Calculated properties

Formula & Case & Theory & Remark & Result \\
\hline
zinc-blende GaAs & complex formed by arsenic on the gallium site and copper incorporated on the gallium sublattice (As$_{\mathrm{Ga}}$–Cu$_{\mathrm{Ga}}$), charge 0, atom: Cu with 4 As at 2.32 to 2.36 Å, part of the defect & PBEsol ΔSCF on r2SCAN geometries & such values missed their lab check, which had only other elements; one k-point can split like atoms by about 0.3 eV & Cu 2p binding energy minus that of copper substituting for gallium in charge state -2 0.66 eV \\
baddeleyite-type HfO$_{2}$ & complex formed by sulfur incorporated on the oxygen sublattice and copper in an interstitial position (S$_{\mathrm{O}}$–Cu$_{\mathrm{i}}$), charge -1, on the O site with 3 Hf at 2.04 to 2.14 Å, atom: Cu with 3 O at 1.97 to 2.42 Å, 1 S at 2.49 Å and 5 Hf at 2.63 to 2.84 Å, part of the defect & HSE06 ΔSCF on r2SCAN geometries & such values missed their lab check, which had only other elements & Cu 2p binding energy minus that of copper substituting for hafnium in charge state -3 2.63 eV \\